In the lab, undoped GeS (Pnma) shows a band gap of 1.6 eV. An antimony substitutional on germanium in α-germanium(II) sulfide (1 in 16) was studied in r²SCAN+rVV10, where its calculated largest energy gap near the Fermi level equals 0.777 eV and its calculated occupied-unoccupied gap equals 0.000 eV.